Calculated properties

reaction Ti(cyclo[CCHCHCHCH])(N(CH3)2)3* → Ti(N(CH3)2)3* + cyclo[CCHCHCHCH]* on Si-terminated TiSi(210) (axes b < c < a); harmonic transition-state theory on optB88-vdW//rev-vdW-DF2 (remark: the same calculation in rev-vdW-DF2 missed its lab check on barriers); log10 of the forward rate constant in s⁻¹ at 200 °C: 1.9; log10 of the forward rate constant in s⁻¹ at 300 °C: 3.7; log10 of the forward rate constant in s⁻¹ at 400 °C: 4.9; log10 of the reverse rate coefficient in s⁻¹ per surface site at 300 °C, for unit coverages of the reacting species: -0.2